{"formula": "AgGaGeSe4", "sg": "I-4, tetragonal", "case": "n-type carriers", "xc": "r²SCAN+SOC", "Seebeck coefficient at 300 K (doping 1e+18 per cm³) [μV/K]": -282, "Seebeck coefficient at 300 K (doping 1e+19 per cm³) [μV/K]": -114, "Seebeck coefficient at 300 K (doping 1e+20 per cm³) [μV/K]": -47}
{"formula": "AgCd2GaO4", "sg": "I-42m, tetragonal", "case": "p-type transport", "xc": "HSE06+SOC", "Seebeck coefficient at 300 K (doping 1e+18 per cm³) [μV/K]": 759, "Seebeck coefficient at 300 K (doping 1e+19 per cm³) [μV/K]": 560, "Seebeck coefficient at 300 K (doping 1e+20 per cm³) [μV/K]": 363, "Seebeck coefficient at 300 K (doping 1e+21 per cm³) [μV/K]": 175}
{"formula": "Cd2TeS", "sg": "P-4m2, tetragonal", "case": "p-type transport", "xc": "r²SCAN+SOC", "remark": "The undoped crystal's own electrons and holes change the coefficient by 10 μV/K or more up to 10¹⁸ per cm³ at 900 K, and the second set's often at heavier doping and lower temperature too. Those values hang on the gap, and on giving electrons and holes the same relaxation time. r2SCAN usually makes a gap too narrow. HSE06 gives these bands a gap of 1.15 eV", "Seebeck coefficient at 300 K (doping 1e+18 per cm³) [μV/K]": 379, "Seebeck coefficient at 300 K (doping 1e+19 per cm³) [μV/K]": 202, "Seebeck coefficient at 300 K (doping 1e+20 per cm³) [μV/K]": 102, "Seebeck coefficient at 300 K (doping 1e+21 per cm³) [μV/K]": 58}
{"formula": "Ba2ZnAs2", "sg": "Ibam, orthorhombic", "case": "n-type carriers", "xc": "HSE06+SOC", "Seebeck coefficient at 300 K (doping 1e+18 per cm³) [μV/K]": -424, "Seebeck coefficient at 300 K (doping 1e+19 per cm³) [μV/K]": -232, "Seebeck coefficient at 300 K (doping 1e+20 per cm³) [μV/K]": -93, "Seebeck coefficient at 300 K (doping 1e+21 per cm³) [μV/K]": -52}
{"formula": "natroxalate (Na2C2O4)", "case": "n-type carriers", "xc": "r²SCAN+SOC", "Seebeck coefficient at 300 K (doping 1e+18 per cm³) [μV/K]": -634, "Seebeck coefficient at 300 K (doping 1e+19 per cm³) [μV/K]": -437, "Seebeck coefficient at 300 K (doping 1e+20 per cm³) [μV/K]": -243, "Seebeck coefficient at 300 K (doping 1e+21 per cm³) [μV/K]": -81}
{"formula": "WO3", "sg": "Pbcm, orthorhombic", "case": "p-type transport", "xc": "HSE06+SOC", "Seebeck coefficient at 300 K (doping 1e+18 per cm³) [μV/K]": 660, "Seebeck coefficient at 300 K (doping 1e+19 per cm³) [μV/K]": 462, "Seebeck coefficient at 300 K (doping 1e+20 per cm³) [μV/K]": 264, "Seebeck coefficient at 300 K (doping 1e+21 per cm³) [μV/K]": 90}
{"formula": "HfVO4F", "sg": "C2/m, monoclinic", "case": "n-type carriers", "xc": "HSE06+SOC", "Seebeck coefficient at 300 K (doping 1e+18 per cm³) [μV/K]": -559, "Seebeck coefficient at 300 K (doping 1e+19 per cm³) [μV/K]": -362, "Seebeck coefficient at 300 K (doping 1e+20 per cm³) [μV/K]": -176, "Seebeck coefficient at 300 K (doping 1e+21 per cm³) [μV/K]": -49}
{"formula": "rock-salt SrS", "sg": "Fm-3m", "case": "electrons", "xc": "r²SCAN+SOC", "Seebeck coefficient at 300 K (doping 1e+18 per cm³) [μV/K]": -497, "Seebeck coefficient at 300 K (doping 1e+19 per cm³) [μV/K]": -301, "Seebeck coefficient at 300 K (doping 1e+20 per cm³) [μV/K]": -126, "Seebeck coefficient at 300 K (doping 1e+21 per cm³) [μV/K]": -32}
{"formula": "BiTaO4", "sg": "I41/a, tetragonal", "case": "n-type carriers", "xc": "r²SCAN+SOC", "Seebeck coefficient at 300 K (doping 1e+18 per cm³) [μV/K]": -750, "Seebeck coefficient at 300 K (doping 1e+19 per cm³) [μV/K]": -551, "Seebeck coefficient at 300 K (doping 1e+20 per cm³) [μV/K]": -354, "Seebeck coefficient at 300 K (doping 1e+21 per cm³) [μV/K]": -167}
{"formula": "Y4Te3Se2S2", "sg": "C2/m, monoclinic", "case": "p-type transport", "xc": "r²SCAN+SOC", "Seebeck coefficient at 300 K (doping 1e+18 per cm³) [μV/K]": 666, "Seebeck coefficient at 300 K (doping 1e+19 per cm³) [μV/K]": 468, "Seebeck coefficient at 300 K (doping 1e+20 per cm³) [μV/K]": 274, "Seebeck coefficient at 300 K (doping 1e+21 per cm³) [μV/K]": 97}
{"formula": "Ba2NdBiO6", "sg": "C2/m, monoclinic", "case": "p-type transport", "xc": "r²SCAN+SOC", "Seebeck coefficient at 300 K (doping 1e+18 per cm³) [μV/K]": 751, "Seebeck coefficient at 300 K (doping 1e+19 per cm³) [μV/K]": 553, "Seebeck coefficient at 300 K (doping 1e+20 per cm³) [μV/K]": 360, "Seebeck coefficient at 300 K (doping 1e+21 per cm³) [μV/K]": 187}
{"formula": "TlPt2S3", "sg": "P-3m1, trigonal", "case": "n-type carriers", "xc": "r²SCAN+SOC", "remark": "The undoped crystal's own electrons and holes change the coefficient by 10 μV/K or more up to 10¹⁸ per cm³ at 900 K, and the second set's often at heavier doping and lower temperature too. Those values hang on the gap, and on giving electrons and holes the same relaxation time. r2SCAN usually makes a gap too narrow. HSE06 gives these bands a gap of 1.51 eV", "Seebeck coefficient at 300 K (doping 1e+18 per cm³) [μV/K]": -600, "Seebeck coefficient at 300 K (doping 1e+19 per cm³) [μV/K]": -403, "Seebeck coefficient at 300 K (doping 1e+20 per cm³) [μV/K]": -216, "Seebeck coefficient at 300 K (doping 1e+21 per cm³) [μV/K]": -72}
{"formula": "AgCdInS3", "sg": "Cm, monoclinic", "case": "n-type carriers", "xc": "r²SCAN+SOC", "remark": "The undoped crystal's own electrons and holes change the coefficient by 10 μV/K or more up to 10¹⁸ per cm³ at 900 K, and the second set's often at heavier doping and lower temperature too. Those values hang on the gap, and on giving electrons and holes the same relaxation time. r2SCAN usually makes a gap too narrow. HSE06 gives these bands a gap of 1.25 eV", "Seebeck coefficient at 300 K (doping 1e+18 per cm³) [μV/K]": -244, "Seebeck coefficient at 300 K (doping 1e+19 per cm³) [μV/K]": -90, "Seebeck coefficient at 300 K (doping 1e+20 per cm³) [μV/K]": -27}
{"formula": "AgTaO3", "sg": "P4/mbm, tetragonal", "case": "p-type transport", "xc": "HSE06+SOC", "Seebeck coefficient at 300 K (doping 1e+18 per cm³) [μV/K]": 565, "Seebeck coefficient at 300 K (doping 1e+19 per cm³) [μV/K]": 369, "Seebeck coefficient at 300 K (doping 1e+20 per cm³) [μV/K]": 192, "Seebeck coefficient at 300 K (doping 1e+21 per cm³) [μV/K]": 128}
{"formula": "CsBaPS4", "sg": "Pnma, orthorhombic", "case": "n-type carriers", "xc": "HSE06+SOC", "Seebeck coefficient at 300 K (doping 1e+18 per cm³) [μV/K]": -436, "Seebeck coefficient at 300 K (doping 1e+19 per cm³) [μV/K]": -244, "Seebeck coefficient at 300 K (doping 1e+20 per cm³) [μV/K]": -90, "Seebeck coefficient at 300 K (doping 1e+21 per cm³) [μV/K]": -21}
{"formula": "Sr2Bi2O5", "sg": "Pnma, orthorhombic", "case": "n-type carriers", "xc": "HSE06+SOC", "Seebeck coefficient at 300 K (doping 1e+18 per cm³) [μV/K]": -586, "Seebeck coefficient at 300 K (doping 1e+19 per cm³) [μV/K]": -390, "Seebeck coefficient at 300 K (doping 1e+20 per cm³) [μV/K]": -204, "Seebeck coefficient at 300 K (doping 1e+21 per cm³) [μV/K]": -54}